{"formula": "stannous fluoborate (Sn(BF4)2)", "sg": "I-4", "xc": "r2SCAN, calibrated", "isomer shift of ¹¹⁹Sn [mm/s]": 4.79}
{"formula": "CoSn6IrF6", "sg": "R-3", "xc": "r2SCAN+rVV10, calibrated", "isomer shift of ¹¹⁹Sn [mm/s]": 2.59}